First-principles data

Formula; Space group; Method; Remark; Formation energy per atom [eV/atom]
Sc2TaPt3; Immm; r2SCAN+SOC; -; -1.06
Ga5AlN2P4; P3m1; r2SCAN; -; -0.37
In3Ga3N4Sb2; P3m1; LDA; doubtful: it includes the strain energy of another functional's geometry; -0.12
As1 Hf2 P1 Rh2; P-4m2; PBEsol; -; -0.99